First-principles data

Formula  Case  Theory  Intrinsic atomic orbital partial charge on zirconium [e]  Intrinsic atomic orbital charge on the phenolate ligand [e]  Mean IAO charge of the aqua ligands [e]  IAO charge per coordinated OH group (avg.) [e]  IAO partial charge of the most positively charged hydrogen atom [e]
aqueous [Zr(C6H5O)(OH)3(H2O)2]  distorted octahedral, singlet, ligand bound by 1 phenolic O; ligand, in any protonation state: phenolate  ωB97M-V/SMD//B3LYP-D4 with no outer waters  1.69  -0.55  0.16  -0.49  0.434